DFT results

When an O atom (neighbours Ga at 1.83 Å (which has 4 O), In at 2.10 Å (4 O), In at 2.19 Å (4 O); 2.53 Å from the defect) at interstitial H (charge -1; as H on metal; nearest metals Ga at 1.7 Å, In at 2.0 Å, In at 2.7 Å, Ga at 3.1 Å and Ga at 3.1 Å) in amorphous InGaZnO4 (cooled at 270 K/ps) is calculated with DFT-r2SCAN (remark: not checked against measurements; a learned potential made the glass; usually not the lowest form at this charge; without the cell's charged background, about 0.2 eV higher per unit of positive charge; with the core hole its sign may differ), the initial-state contribution to the O 1s binding energy shift from the average over O atoms in the defect-free film is 0.04 eV and the ΔE_B(O 1s, initial state) with respect to the same site in the defect-free cell is -0.44 eV.